- •Ga≡N3 defect near the SiO2/GaN(1-100) interface, 0.7 Å into the GaN from interface 2: r2SCAN meta-GGA (remark: one site in one model; the same calculation in HSE06 failed its lab check on Si and SiC) E_t − E_v (+1/0), GaN 2.24 eV
- missing O atom near the interface of an Al2O3 film on GaN(0001), 1.7 Å into the amorphous Al2O3 from interface 2, the N face, (000-1), of GaN against Al2O3, at a site bonded to 3 Al: HISS (remark: one site in one model; a metastable level in HSE06; the defect moves or rebonds away from this site; the same calculation in HSE06 missed its lab check) E_t − E_v (+1/0), GaN 2.26 eV
- N vacancy near the interface of a Si3N4 layer on the polar faces of GaN, 4.0 Å into the amorphous Si3N4 from interface 2, the N face, (000-1), of GaN against Si3N4, at a site bonded to 3 Si: HSE06 hybrid DFT (remark: one site in one model; a metastable level; the defect moves or rebonds away from this site; this method missed its lab check) E_t − E_v (0/-1), GaN 2.60 eV, distance below the GaN CBM of the Fermi level at which charge states 0 and -1 have equal formation energy 0.61 eV, thermodynamic charge-state transition energy (0/-1) measured from the valence band top of amorphous Si3N4 2.20 eV, E_C − E_t (0/-1, a-Si3N4) 2.24 eV
- interstitial H near the pseudomorphic Al0.25Ga0.75N/GaN(0001) interface, 0.1 Å into the Al0.25Ga0.75N from interface 2, the N face, (000-1), of GaN against Al0.25Ga0.75N, bonded to 1 Ga + 1 N at charge +1, bonded to 1 Al + 2 Ga at charge -1: TASK (remark: one site in one model; the same calculation in HSE06 missed its lab check) E_t − E_v (+1/-1), GaN 2.33 eV